Computed values

A neutral gallium vacancy defect (v_{Ga}) in GaSb-I (simulation box of 32 atoms) was studied in PW91 (remark: doubtful), where its net spin magnetisation per cell equals 0.001 Bohr magnetons and its max. atomic spin moment ms equals 0.000 Bohr magnetons.
a Fe1 Ni1 Si2(010) slab (Pmn21) (15.9 Å thin film) was studied in PBEsol (remark: doubtful), where its work function Φ equals 5.0 eV.